## monoclinic Ti₅O₈ (space group C2/m, No. 12)
r²SCAN results
shear modulus of elasticity: 98 GPa
Young's modulus: 247 GPa

## hexagonal W₃Be₄C₅ (space group P-6m2, No. 187)
r²SCAN results
shear modulus of elasticity: 267 GPa
Young's modulus: 623 GPa

## tetragonal NaPd₃Hg₅ (space group P4/nmm, No. 129)
r²SCAN results
shear modulus of elasticity: 13 GPa
Young's modulus: 35 GPa

## Ag2Sn2Si3As6 (space group I-42m)
r²SCAN results
shear modulus of elasticity: 29 GPa
Young's modulus: 74 GPa

## triclinic NaAgCu₂O₄ (space group P-1, No. 2)
r2SCAN+U results
shear modulus of elasticity: 33 GPa
Young's modulus: 89 GPa

## cubic LiNi₂O₄ (space group P4₃32, No. 212)
r2SCAN+U results
shear modulus of elasticity: 72 GPa
Young's modulus: 187 GPa

## tetragonal LiCaZn₃Al₄ (space group P4/mmm, No. 123)
PBEsol results
shear modulus of elasticity: 42 GPa
Young's modulus: 103 GPa

## rhombohedral AlSi₄C₄N (space group R3m, No. 160)
r2SCAN+rVV10 results
shear modulus of elasticity: 182 GPa
Young's modulus: 430 GPa

## Pd2CuZn2Al (space group P4/mmm)
r²SCAN results
shear modulus of elasticity: 47 GPa
Young's modulus: 127 GPa

## orthorhombic KSbO₃ (space group Cmcm, No. 63)
r²SCAN results
shear modulus of elasticity: 61 GPa
Young's modulus: 152 GPa

## hexagonal Tc₆NiSn (space group P-6m2, No. 187)
PBEsol results
shear modulus of elasticity: 61 GPa
Young's modulus: 171 GPa

## Zr3GeO8 (space group I-42m)
r²SCAN results
shear modulus of elasticity: 64.1 GPa
Young's modulus: 175 GPa

## rhombohedral TmCuZnS₃ (space group R3m, No. 160)
r2SCAN+rVV10 results
shear modulus of elasticity: 39 GPa
Young's modulus: 101 GPa

## tetragonal BaSiAt (space group I-4, No. 82)
r²SCAN results
shear modulus of elasticity: 7 GPa
Young's modulus: 17 GPa

## rhombohedral Ni₂IrSn₄ (space group R-3m, No. 166)
r²SCAN results
shear modulus of elasticity: 53 GPa
Young's modulus: 139 GPa

## orthorhombic LiGa₂AsTe₂ (space group Cmc2₁, No. 36)
r2SCAN+rVV10 results
shear modulus of elasticity: 17 GPa
Young's modulus: 45 GPa

## orthorhombic CuPdO₂ (space group Pmna, No. 53)
r2SCAN+U results
shear modulus of elasticity: 38 GPa
Young's modulus: 107 GPa

## orthorhombic VB₄ (space group Pnnm, No. 58)
r²SCAN results
shear modulus of elasticity: 244 GPa
Young's modulus: 542 GPa

## monoclinic MgNb₆O₁₆ (space group Cm, No. 8)
PBEsol results
shear modulus of elasticity: 84 GPa
Young's modulus: 217 GPa

## monoclinic Tl₂Ti₂O₇ (space group P2₁, No. 4)
r²SCAN results
shear modulus of elasticity: 50 GPa
Young's modulus: 135 GPa

## hexagonal LaS (space group P6₃/mmc, No. 194)
r²SCAN results
shear modulus of elasticity: 37 GPa
Young's modulus: 95 GPa

## hexagonal Sc₃B₄Se (space group P-6m2, No. 187)
PBEsol results
shear modulus of elasticity: 143 GPa
Young's modulus: 333 GPa

## karrooite (MgTi2O5) (space group Cmcm)
r²SCAN results
shear modulus of elasticity: 79 GPa
Young's modulus: 207 GPa
measured: Young's modulus 250 GPa (298 K)

## tetragonal Hg₂CdZnSe₄ (space group I-4, No. 82)
r2SCAN+rVV10 results
shear modulus of elasticity: 16 GPa
Young's modulus: 45 GPa

## orthorhombic Hf₃SnN (space group Cmcm, No. 63)
r²SCAN results
shear modulus of elasticity: 59 GPa
Young's modulus: 158 GPa

## cubic Lu₂Sn₂O₇ (space group Fd-3m, No. 227)
r²SCAN results
shear modulus of elasticity: 105 GPa
Young's modulus: 267 GPa

## orthorhombic WRh₂ (space group Immm, No. 71)
r²SCAN results
shear modulus of elasticity: 134 GPa
Young's modulus: 351 GPa

## monoclinic LiCa₄GaAs₄ (space group Cm, No. 8)
r²SCAN results
shear modulus of elasticity: 30 GPa
Young's modulus: 74 GPa

## Mo3Fe2GaN (space group Fd-3m)
r²SCAN results
shear modulus of elasticity: 135 GPa
Young's modulus: 343 GPa

## tetragonal HfTaW₂C (space group P4/mmm, No. 123)
PBEsol results
shear modulus of elasticity: 123 GPa
Young's modulus: 318 GPa

## orthorhombic ScAl₄ (space group Cmmm, No. 65)
r²SCAN results
shear modulus of elasticity: 64 GPa
Young's modulus: 156 GPa

## orthorhombic HgZn₂Se₃ (space group Imm2, No. 44)
r²SCAN results
shear modulus of elasticity: 23 GPa
Young's modulus: 62 GPa